Calculated properties

DyBr₂Cl [C2/m] was studied in r2SCAN+rVV10, where its density ρ equals 4.46 g/cm3 and its formation energy with respect to competing phases equals 14 meV/atom.

spinel CoCr₂O₄ [Fd3̄m] was studied in r2SCAN+rVV10, where its density ρ equals 5.29 g/cm3, its formation energy with respect to competing phases equals -34 meV/atom and its cohesive energy (E_coh) equals 5.58 eV/atom. Measurements on it find a density of 5.26 g/cm³ (spinel, X-ray density).